DFT results

C2H4N2NiSe4 (P21/c, monoclinic), keeping the C2H4N2NiS4 lattice by hybrid DFT (HSE06) -> CBM effective mass 1.24 m_e
C23H12F3NO6Se4 (P-1, triclinic), keeping the C23H12F3NO6S4 lattice by HSE06+D3(BJ) (remark: doubtful) -> CBM effective mass 5.60 m_e